Fe2Co (Fmmm), (001) surface, film thickness 11.9 Å by PBEsol → net magnetization 2.3 μ_B/atom
BaLaVO4 (Cmcm) by r2SCAN → net magnetization 0.3 μ_B/atom
Ba3FeSn2O9 (P-3m1) by PBEsol → net magnetization 0.3 μ_B/atom
CoPt2 (I4_1/amd), (001) surface, film thickness 5.7 Å by r2SCAN → net magnetization 1.0 μ_B/atom